Simulation summary

H2S/Ru(10-10), clean surface, undissociated, 1.09 molecules/nm²
functional: RPBE
remark: the same calculation in r2SCAN+rVV10 missed its lab check; at best metastable, as a reacted form is lower in r2SCAN+rVV10
adsorption energy (negative if bound): -0.85 eV

H2O adsorbed on β-Si3N4(0001) with 6.0 NH2 and 6.0 NH per nm², coverage 0.67 per nm², intact
functional: ωB97M-V//r2SCAN+rVV10
remark: not checked against measurements
adsorption energy (negative if bound): -0.50 eV

Si-terminated HfSi(210) slab with HfCl4 adsorbed (bulk axes b < c < a)
functional: RPBE//rev-vdW-DF2
remark: the same calculation in rev-vdW-DF2 missed its lab check
adsorption energy E_ads (negative = bound): -1.09 eV
reaction energy of formation from solid hafnium, gaseous HCl and gaseous H2: -6.64 eV

Al(CH3)2Br adspecies on the Al termination of Al3Ta(110)
functional: RPBE//rev-vdW-DF2
remark: the same calculation in rev-vdW-DF2 missed its lab check
adsorption energy E_ads (negative = bound): -0.65 eV
formation energy (reference phases: Al(s), HBr(g), CH4(g), H2(g)): -0.40 eV

C6H5NH2 on clean Cu(111), undissociated, 1.14 molecules/nm²
functional: vdW-DF2
remark: the same calculation in r2SCAN+rVV10 missed its lab check
adsorption energy (negative if bound): -0.66 eV

NF3 adsorbed on a free monolayer of MoS2, coverage 0.72 per nm², intact
functional: rev-vdW-DF2//r2SCAN+rVV10
remark: not checked against measurements
adsorption energy (negative if bound): -0.15 eV

MoOCl4 adsorbed on TiN(111), with a full layer of O in the places of the next N, coverage 1.08 per nm², intact
functional: rev-vdW-DF2
remark: not checked against measurements; an idealized termination; a bond of the surface opens
adsorption energy (negative if bound): -1.42 eV

H2O adsorbed on the amorphous Ta2O5 surface carrying 4.7 OH per square nanometre, undissociated, 0.79 molecules/nm²
functional: RPBE-D3//r2SCAN+rVV10
remark: not checked against measurements; one small patch, and a learned potential made the glass; the surface is metastable, as it has a lower form
adsorption energy (negative if bound): -0.65 eV

HF adsorbed on a fluorinated α-Al2O3(0001) surface bearing 5.1 terminal F/nm² and 5.1 bridging F/nm², undissociated, 0.73 molecules/nm²
functional: r2SCAN+rVV10
remark: not checked against measurements; a bond of the surface opens
adsorption energy (negative if bound): -0.90 eV

PhEt adsorbed on Mo(111), PhEt: ethylbenzene
functional: RPBE//rev-vdW-DF2
remark: the same calculation in rev-vdW-DF2 missed its lab check
adsorption energy E_ads (negative = bound): -0.08 eV
formation energy with CH4(g) and H2(g) as reference states: 8.40 eV

SiMeCl3 adsorbed on bare anatase TiO2(101), coverage 0.86 per nm², intact
functional: rev-vdW-DF2//r2SCAN+rVV10
remark: not checked against measurements; at best metastable, as a reacted form is lower in r2SCAN+rVV10
adsorption energy (negative if bound): -0.65 eV

trisilylamine adsorbed on 4H-SiC(0001), with one OH on each top Si atom, coverage 1.02 per nm², intact
functional: HSE06-D3//r2SCAN+rVV10
remark: not checked against measurements; an idealized termination
adsorption energy (negative if bound): -0.57 eV

SiMe4 adsorbed on fluorinated monoclinic HfO2(-111), with 18.3 F per nm², coverage 0.76 per nm², intact
functional: r2SCAN+rVV10
remark: not checked against measurements; the surface is metastable, as it has a lower form; a bond of the surface opens
adsorption energy (negative if bound): -0.43 eV

HI* on Ir(111)
functional: optB88-vdW//rev-vdW-DF2
remark: the same calculation in rev-vdW-DF2 missed its lab check; some starts fell apart, so it may be short-lived
adsorption energy E_ads (negative = bound): -0.70 eV

Si2H6 on hydroxylated wz-ZnO(10-10) (3.0 terminal OH, 3.0 bridging OH, 3.0 H2O per nm²), undissociated, 0.75 molecules/nm²
functional: r2SCAN+rVV10
remark: not checked against measurements
adsorption energy (negative if bound): -0.49 eV

BCl3 adsorbed on Si(100)-(2×1), with one F on each dimer atom, coverage 0.85 per nm², intact
functional: HSE06-D3//r2SCAN+rVV10
remark: not checked against measurements; at best metastable, as a reacted form is lower in r2SCAN+rVV10
adsorption energy (negative if bound): -0.29 eV

SiI3OH on tetragonal MoSi2(112) with Si termination
functional: optB88-vdW//rev-vdW-DF2
remark: the same calculation in rev-vdW-DF2 missed its lab check
adsorption energy E_ads (negative = bound): -0.93 eV
formation energy referenced to gas-phase H2O, SiH4, HI and H2: -3.83 eV

CH2NH adsorbate on PtSi(011) with Si termination, indexed with axes b < a < c
functional: r2SCAN+rVV10//rev-vdW-DF2
remark: the same calculation in rev-vdW-DF2 missed its lab check
adsorption energy E_ads (negative = bound): -2.35 eV
E_form (ref. CH4(g), NH3(g), H2(g)): 0.34 eV

CoCp(CO)2 adsorbed on amorphous SiO2 with 4.1 OH per nm², undissociated, 0.69 molecules/nm²
functional: r2SCAN+rVV10
remark: this method missed its lab check; one small patch, and a learned potential made the glass; the surface is metastable, as it has a lower form
adsorption energy (negative if bound): -0.90 eV

CH3CHCH2 on Al/Ni-terminated NiAl(110)
functional: optB88-vdW//rev-vdW-DF2
remark: the same calculation in rev-vdW-DF2 missed its lab check
adsorption energy E_ads (negative = bound): -0.38 eV
formation energy with CH4(g) and H2(g) as reference states: 2.42 eV

HfCp2Cl2 adsorbed on W(110), with half a layer of O in threefold hollows (2×1), undissociated, 0.88 molecules/nm²
functional: r2SCAN+rVV10
remark: not checked against measurements
adsorption energy (negative if bound): -1.59 eV

acetylacetone (enol) adsorbed on hydroxylated rutile SnO2(110), with 4.7 terminal OH and 4.7 bridging OH per nm², undissociated, 0.78 molecules/nm²
functional: ωB97M-V//r2SCAN+rVV10
remark: not checked against measurements; depends on the slab's thickness
adsorption energy (negative if bound): -0.79 eV

HfF4 adsorbed on hydroxylated monoclinic ZrO2(-111) with 4.5 × 10¹⁴ bridging OH per cm², undissociated, 0.75 molecules/nm²
functional: rev-vdW-DF2//r2SCAN+rVV10
remark: not checked against measurements; a bond of the surface opens
adsorption energy (negative if bound): -3.16 eV

TaCl5 adsorbed on a free monolayer of h-BN, coverage 0.74 per nm², intact
functional: RPBE-D3//r2SCAN+rVV10
remark: not checked against measurements
adsorption energy (negative if bound): -0.44 eV